First-principles data

formula, space group, system, functional, remark, result
PdZn5(10-10), "P-62m, No. 189", 4.1 Å film, DFT-r2SCAN, -, mean distance to the nearest neighbour 2.563 Å; distance between the film's outermost nuclei 2.569 Å; shortest distance between two atoms 2.558 Å
V3B2, P4/mbm, "(100) surface, 11.4 Å film", DFT-PBEsol, -, work function 4.2 eV
Hf2ZrNbS8, "P3m1, No. 156", "chlorine on the sulfur site (Cl_{S}) (site 1 of 8), 1 in 32", r²SCAN+D3(BJ)-ATM, -, substitution energy 0.0 eV
CsCd2BO3Cl2, "R32, No. 155", -, SevenNet-l3i5 (machine-learned potential), -, formation energy -1.7 eV per atom
Ir2InO6, "P-31m, No. 162", "neutral interstitial nitrogen (N_{i}), 27-atom cell", mBEEF, -, density of states within about 0.4 eV of the Fermi level 0.489 states/eV per atom; spin polarisation near the Fermi level -21.87 %; net spin moment of the cell 5.554 μB; largest spin moment on one atom 0.829 μB
orthorhombic EuCoO3, -, -, DFT-r2SCAN, -, magnetic moment 1.6 μB per atom
V5InBC, "Imm2, No. 44", -, r²SCAN+D3(BJ), -, theoretical band gap 0.0 eV
MgPbS2(11-20), "R-3m, No. 166", 7.8 Å film, r²SCAN+rVV10, -, surface energy 0.6 J/m²
RbSnInCl6, "P312, No. 149", -, MS1, -, electron effective mass 1.23 electron masses
SrSnS2, "Pmn21, No. 31", -, DFT-PBEsol, doubtful, hole mass (harmonic mean over directions) 0.183 m_e
InAsS3, "Pnma, No. 62", "bismuth on the arsenic site (Bi_{As}), 1 in 8", TM, doubtful: it includes the strain energy of another functional's geometry, substitution energy -0.9 eV
In3P2As, P1, -, DFT-r2SCAN, -, lattice constant a 5.972 Å; lattice constant b 7.315 Å; lattice constant c 8.443 Å
Ba2Zn4AlSn3, "P-4m2, No. 115", "neutral vacancy on the tin sublattice (V_{Sn}) (4-fold site), 30-atom cell", HSE12, -, density of states within about 0.4 eV of the Fermi level 0.256 states/eV per atom
ZnGeN2(110), "I-42d, No. 122", 8.0 Å film, HSEsol, -, electron affinity 4.0 eV
Cu2GeSeTe2(100), "Imm2, No. 44", 4.2 Å film, vdW-DF-C09, -, ionization energy 4.7 eV
CsAlTe2, I4/mcm, "(101) surface, 13.9 Å film", DFT-HSE06, -, theoretical smallest direct gap 3.140 eV